DFT results

Q: What does r²SCAN+rVV10 give for Mg_4/SiO₂(101) (α-cristobalite, 2.4 OSiMe3 nm⁻², 2.4 OH nm⁻²) (lowest-lying isomer found, unreacted with the support) (remark: this method missed its lab check; includes a change of depth between the clusters)?
A: The energy to split into adsorbed clusters of 2 and 2 atoms is 1.16 eV.

Q: What does GGA-PBEsol give for antipolar Pbca-HfO₂ with 6.25% of the host cations replaced by lanthanum and 1.56% of the oxygen sites left vacant to compensate (in-plane lattice fixed to the polar phase's (111) plane at 0% biaxial strain, most stable orientation of this phase, one Hf₃₀La₂O₆₃ special quasirandom structure) (remark: not checked against measurements)?
A: The shortest edge of the pseudocubic cell is 5.023 Å, the middle edge of the pseudocubic cell is 5.085 Å and the longest edge of the pseudocubic cell is 5.249 Å.

Task: estimate the PBEsol on r²SCAN+rVV10 geometries result for a T-phase (P42/nmc) HfO₂ (112) film with 8 layers of metal ions and vacuum on both sides (top and bottom surfaces each with 1 HF added per 36 Å², Miller indices of the 3.6 × 3.6 × 5.2 Å cell) (remark: not checked against measurements; the bare film is only metastable; it may have no barrier to the lower form; only metastable).
Answer: energy change from the bare film (per HF taken up, negative if favorable) -2.934 eV

Task: estimate the LAK on r²SCAN geometries result for an In atom (bonded to 5 O; 3.74 Å from the defect) at an O vacancy with one H 4.3 Å away (charge +1; as H on metal; the missing O was bonded to 3 Ga and 1 Zn; the metals nearest to the vacant site are Ga at 2.1 Å, Zn at 2.2 Å, Ga at 2.4 Å, Ga at 2.5 Å and Ga at 3.1 Å) in reduced-density amorphous InGaZnO₄ (ρ = 5.53 g cm⁻³) (remark: such values missed their lab check, which had only other elements; a learned potential made the glass; the structure isn't a minimum in HSE06).
Answer: quadrupole coupling C_Q of ¹¹⁵In 238 MHz